Crystal  Case  Functional  Remark  Result
wurtzite AlN alloyed with Zn and Ge at 25% and 25% of the cation sites, respectively  zero external stress, random alloy modelled by one Al24Zn12Ge12N48 SQS, no domain walls  r²SCAN+rVV10  not checked against measurements  C11 353 GPa; C12 131 GPa; C13 100 GPa; C33 380 GPa; C44 97 GPa
polar orthorhombic (Pca21) ZrO2 with Sc on 6.25% of the cation sites and Mo on 3.12% of the cation sites  no applied stress, random alloy modelled by one Zr29Sc2MoO64 SQS, single-domain, axis convention: 1 the longest axis, 3 parallel to P on the fluorite-referenced branch  DFT (LDA)  not checked against measurements  C11 381 GPa; C22 382 GPa; C33 365 GPa; C23 128 GPa; C13 119 GPa; C12 154 GPa
wurtzite GaN with Zn on 8.33% of the cation sites and Zr on 8.33% of the cation sites  (0001) film at -2% biaxial strain, one quasi-random Ga40Zn4Zr4N48 cell, single domain  DFT (LDA)  not checked against measurements  C11 354 GPa; C12 167 GPa; C13 123 GPa; C33 380 GPa; C44 76 GPa
wurtzite AlN alloyed with Ca and Zr at 12.5% and 12.5% of the cation sites, respectively  zero external stress, random alloy modelled by one Al36Ca6Zr6N48 SQS, no domain walls  r²SCAN+rVV10  not checked against measurements  C11 296 GPa; C12 139 GPa; C13 117 GPa; C33 240 GPa; C44 92 GPa
polar orthorhombic (Pca21) HfO2 with In on 6.25% of the cation sites and compensating vacancies on 1.56% of the O sites  stress-free, one quasi-random Hf30In2O63 cell, single domain, axis 1 the long one and 3 along the polarization as counted from fluorite  DFT-r2SCAN  not checked against measurements  C11 371 GPa; C22 403 GPa; C33 406 GPa; C23 134 GPa; C13 112 GPa; C12 146 GPa
wurtzite-type Al0.67Sc0.33N with yttrium substituted on 8.33% of the cation sites  (0001) growth plane, -3% biaxial strain, one quasi-random Al28Sc16Y4N48 simulation cell, free of domain walls  DFT-r2SCAN  not checked against measurements  C11 293 GPa; C12 160 GPa; C13 128 GPa; C33 259 GPa; C44 72 GPa
Y-substituted polar orthorhombic HfO2 with Y on 6.25% of cation sites and 1.56% of the O sites vacant to compensate it  biaxially strained (+2%) (111) film, one Hf30Y2O63 special quasi-random supercell, monodomain state, direction 1 the long axis and direction 3 the polar axis, with P measured from fluorite  DFT-r2SCAN  not checked against measurements  C11 257 GPa; C22 370 GPa; C33 371 GPa; C23 107 GPa; C13 61 GPa; C12 89 GPa
polar orthorhombic (Pca21) ZrO2 with Ti on 6.25% of the cation sites  (111) film at -2% biaxial strain, one quasi-random Zr30Ti2O64 cell, single domain, axis 1 the long one and 3 along the polarization as counted from fluorite  DFT-PBEsol  not checked against measurements  C11 401 GPa; C22 380 GPa; C33 355 GPa; C23 127 GPa; C13 125 GPa; C12 168 GPa